Simulation summary

Calculations on FeSe in Fm-3m with r²SCAN+rVV10 (remark: not the ground state; doubtful) yield a total-energy difference E − E_P4/nmm of -19.04 meV per atom. Calculations on tungsten trisulphide (WS3) in P6/mmm with SCAN (remark: doubtful: it includes the strain energy of another functional's geometry) yield a total-energy difference E − E_P4/nmm of 55.56 meV per atom. With PBE, we obtain for h-tungsten(VI) oxide in P6/mmm a total-energy difference E − E_P4/nmm of 26.03 meV per atom. Calculations on CoNi in R-3m with EAM (force field) yield a total-energy difference E − E_P4/nmm of 0.48 meV per atom. With TPSS, we obtain for AgZr in Pm-3m (remark: doubtful: it includes the strain energy of another functional's geometry) a total-energy difference E − E_P4/nmm of 156.9 meV per atom.